Calculated properties

Ga$_3$AsBi$_2$ (Imm2) by LAK → DOS within ~0.2 eV of E$_F$ 0.020 states/eV per atom
TaNb$_3$P$_4$ (C2) by DFT-PBEsol → minimum first-shell distance around Nb 2.513 angstrom, distance from Nb to its farthest first-shell neighbor 2.526 angstrom
Li8SrCaB4O12 (P2/m), +1.5% shear strain between [001] and [010] by DFT-PBE → electron band mass 0.60 mₑ
Ga$_5$N$_2$As$_3$ (Imm2), pressure: 12 GPa by LAK → theoretical electronic band gap 0.00 eV
AsScSeTe$_2$ (R3m) by DFT (LDA) → incompressibility 51 GPa
CoTaS$_4$ (P$\bar{6}$m2), pressure: 0.5 GPa by DFT-PBEsol → DOS within ~0.2 eV of E$_F$ 0.726 states/eV per atom
MnCuAl$_4$ (I422) by DFT-PBE → net spin moment 0.19 μB per atom
AlBN$_2$ (P3m1) by GW (G₀W₀@PBEsol) → theoretical electronic band gap 5.44 eV
SnReS3Se (P3m1) by DFT-HSE06 → net spin moment 0.50 μB per atom
NaTa$_2$S$_4$, two-dimensional structure by DFT-PBE → vacuum work function 5.75 eV
CoPdNi2 (I-4m2) by PET-OMat-S (machine-learned potential) → shear modulus (VRH average) 80.44 GPa, modulus of elasticity (Hill average) 208.8 GPa, elastic tensor component C$_{11}$ 235.5 GPa, elastic tensor component C$_{12}$ 143.2 GPa, elastic tensor component C$_{13}$ 136.4 GPa, elastic tensor component C$_{33}$ 245.0 GPa
TiNb (R$\bar{3}$m), pressure: 2.5 GPa by PET-OMat-S (machine-learned potential) → average volume per atom 17.8 Å³ per atom